CaLa2Au2 (P4/mbm) by r2SCAN => volume-specific absorption cross-section σ_abs/V of a small sphere in H₂O (400–700 nm) 37 μm²/μm³, volume-specific absorption cross-section σ_abs/V of a small sphere in H₂O (700–1350 nm) 5.7 μm²/μm³
InPt6Pa (#123) by r2SCAN => volume-specific absorption cross-section σ_abs/V of a small sphere in H₂O (400–700 nm) 8.6 μm²/μm³, volume-specific absorption cross-section σ_abs/V of a small sphere in H₂O (700–1350 nm) 2.4 μm²/μm³
MgZrCoRh (F-43m) by r2SCAN => volume-specific absorption cross-section σ_abs/V of a small sphere in H₂O (400–700 nm) 14 μm²/μm³, volume-specific absorption cross-section σ_abs/V of a small sphere in H₂O (700–1350 nm) 5.6 μm²/μm³
IrTi3Zr2 (#166) by r2SCAN => volume-specific absorption cross-section σ_abs/V of a small sphere in H₂O (400–700 nm) 12 μm²/μm³, volume-specific absorption cross-section σ_abs/V of a small sphere in H₂O (700–1350 nm) 4.6 μm²/μm³
Rh2Mg3Sr4 (#12) by r2SCAN => volume-specific absorption cross-section σ_abs/V of a small sphere in H₂O (400–700 nm) 31 μm²/μm³, volume-specific absorption cross-section σ_abs/V of a small sphere in H₂O (700–1350 nm) 8.0 μm²/μm³
W6SrS8 (#148) by r2SCAN => volume-specific absorption cross-section σ_abs/V of a small sphere in H₂O (400–700 nm) 5.9 μm²/μm³, volume-specific absorption cross-section σ_abs/V of a small sphere in H₂O (700–1350 nm) 2.4 μm²/μm³
CoTa2B2 (#71) by r2SCAN => volume-specific absorption cross-section σ_abs/V of a small sphere in H₂O (400–700 nm) 14 μm²/μm³, volume-specific absorption cross-section σ_abs/V of a small sphere in H₂O (700–1350 nm) 4.8 μm²/μm³
Ag2HgGeTe2S2 (Fmm2) by r2SCAN+rVV10 => volume-specific absorption cross-section σ_abs/V of a small sphere in H₂O (400–700 nm) 9.1 μm²/μm³, volume-specific absorption cross-section σ_abs/V of a small sphere in H₂O (700–1350 nm) 2.6 μm²/μm³
BiSbAs (C2/m) by r2SCAN+rVV10 => volume-specific absorption cross-section σ_abs/V of a small sphere in H₂O (400–700 nm) 8.3 μm²/μm³, volume-specific absorption cross-section σ_abs/V of a small sphere in H₂O (700–1350 nm) 2.9 μm²/μm³
YbCuAl (P-62m) by r2SCAN => volume-specific absorption cross-section σ_abs/V of a small sphere in H₂O (400–700 nm) 21 μm²/μm³, volume-specific absorption cross-section σ_abs/V of a small sphere in H₂O (700–1350 nm) 5.3 μm²/μm³
Zn12AuCu6 (#148) by r2SCAN => volume-specific absorption cross-section σ_abs/V of a small sphere in H₂O (400–700 nm) 13 μm²/μm³, volume-specific absorption cross-section σ_abs/V of a small sphere in H₂O (700–1350 nm) 2.8 μm²/μm³
NbWSi (Pnma) by r2SCAN => volume-specific absorption cross-section σ_abs/V of a small sphere in H₂O (400–700 nm) 12 μm²/μm³, volume-specific absorption cross-section σ_abs/V of a small sphere in H₂O (700–1350 nm) 5.0 μm²/μm³
La5As4Br (#87) by r2SCAN+rVV10 => volume-specific absorption cross-section σ_abs/V of a small sphere in H₂O (400–700 nm) 9.5 μm²/μm³, volume-specific absorption cross-section σ_abs/V of a small sphere in H₂O (700–1350 nm) 15 μm²/μm³
BiIn8Ca2 (#123) by r2SCAN => volume-specific absorption cross-section σ_abs/V of a small sphere in H₂O (400–700 nm) 11 μm²/μm³, volume-specific absorption cross-section σ_abs/V of a small sphere in H₂O (700–1350 nm) 2.4 μm²/μm³
In4AuPt3Ba2 (#115) by r2SCAN => volume-specific absorption cross-section σ_abs/V of a small sphere in H₂O (400–700 nm) 27 μm²/μm³, volume-specific absorption cross-section σ_abs/V of a small sphere in H₂O (700–1350 nm) 5.2 μm²/μm³
AuCuTe2Se2 (#13) by r2SCAN => volume-specific absorption cross-section σ_abs/V of a small sphere in H₂O (400–700 nm) 18 μm²/μm³, volume-specific absorption cross-section σ_abs/V of a small sphere in H₂O (700–1350 nm) 3.7 μm²/μm³
PdNi2Y4 (#122) by r2SCAN => volume-specific absorption cross-section σ_abs/V of a small sphere in H₂O (400–700 nm) 19 μm²/μm³, volume-specific absorption cross-section σ_abs/V of a small sphere in H₂O (700–1350 nm) 5.2 μm²/μm³
Ca2IrB10 (Pbam) by r2SCAN => volume-specific absorption cross-section σ_abs/V of a small sphere in H₂O (400–700 nm) 13 μm²/μm³, volume-specific absorption cross-section σ_abs/V of a small sphere in H₂O (700–1350 nm) 9.8 μm²/μm³
Zn5NiLa6 (#71) by r2SCAN => volume-specific absorption cross-section σ_abs/V of a small sphere in H₂O (400–700 nm) 18 μm²/μm³, volume-specific absorption cross-section σ_abs/V of a small sphere in H₂O (700–1350 nm) 5.5 μm²/μm³
AgAc2O4 (#139) by r2SCAN => volume-specific absorption cross-section σ_abs/V of a small sphere in H₂O (400–700 nm) 4.7 μm²/μm³, volume-specific absorption cross-section σ_abs/V of a small sphere in H₂O (700–1350 nm) 26 μm²/μm³
Rh9MoTi2 (#123) by r2SCAN => volume-specific absorption cross-section σ_abs/V of a small sphere in H₂O (400–700 nm) 5.8 μm²/μm³, volume-specific absorption cross-section σ_abs/V of a small sphere in H₂O (700–1350 nm) 2.4 μm²/μm³
PbPdNa (#69) by r2SCAN => volume-specific absorption cross-section σ_abs/V of a small sphere in H₂O (400–700 nm) 21 μm²/μm³, volume-specific absorption cross-section σ_abs/V of a small sphere in H₂O (700–1350 nm) 6.1 μm²/μm³
AuCuRhLa2 (#11) by r2SCAN => volume-specific absorption cross-section σ_abs/V of a small sphere in H₂O (400–700 nm) 16 μm²/μm³, volume-specific absorption cross-section σ_abs/V of a small sphere in H₂O (700–1350 nm) 6.0 μm²/μm³
GaNb4SiC2 (#187) by r2SCAN => volume-specific absorption cross-section σ_abs/V of a small sphere in H₂O (400–700 nm) 12 μm²/μm³, volume-specific absorption cross-section σ_abs/V of a small sphere in H₂O (700–1350 nm) 4.8 μm²/μm³